Experiment gives WO3 (P21/c) a refractive index of 2.5 (single crystal, 298 K, mean of principal indices, modified Chaulnes method). At the SCAN level, WO3 [P6322] shows an E_onset (α = 10 μm⁻¹) of 2.283 eV, a power reflection coefficient at 589 nm of 32.02 %, a real refractive index (589 nm) of 3.599, an optical constant k at λ = 589 nm of 0.160, a real refractive index (193 nm) of 0.932 and an optical constant k at λ = 193 nm of 1.288. According to r2SCAN+rVV10, Pt2VS4Te2 [C2/m, No. 12] (remark: doubtful) has an electron spin polarization in an energy window around EF of 57.02 %. According to PET-MAD-S 1.6 (machine-learned potential), Hf4InAl [Cmmm] (remark: without LO-TO splitting) has a highest Γ-point phonon frequency of 259 cm-1. According to r2SCAN, Mn2Fe4PtNi5 [Pmm2] (remark: doubtful: it relaxed to a cell whose proportions differ from the given one's by over 8%) has a DOS within ~0.4 eV of EF of 0.583 states/eV per atom, an electron spin polarization in an energy window around EF of -48.95 % and a largest local spin magnetic moment μ_spin of 3.858 μ_B. According to r2SCAN, NiCd6 [R-3, No. 148] has an elastic constant C33 of 83.43 GPa, an elastic constant C44 of 7.79 GPa, a Hill-averaged Poisson ratio of 0.455, a polycrystalline P-wave velocity of 2.997 km/s, a speed of sound (shear waves, polycrystal) of 0.861 km/s and an elastic-constant Debye temperature TD of 109.4 K. At the PBEsol level, Mn2KH7 [Cmmm, No. 65] shows an average volume per atom of 8.4 Å³ per atom. According to r2SCAN, ordered Mg0.4Hg0.6Te [I-4m2, No. 119] has an E_onset (α = 10 μm⁻¹) of 1.842 eV, a power reflection coefficient at 589 nm of 33.73 %, a real refractive index (589 nm) of 3.496, an optical constant k at λ = 589 nm of 0.942, a real refractive index (193 nm) of 1.786 and an optical constant k at λ = 193 nm of 2.167. According to PBEsol, Cu5MnAs [P4/mmm, No. 123] (at 10 GPa) has an average volume per atom of 12.4 Å³ per atom.